Compound & System & Functional & Nearest-neighbour C–Ge distance, charge state -2 [Å] \\
\hline
α-germanium(II) telluride & interstitial carbon (C$_\text{i}$) & HSE06 & 2.02 \\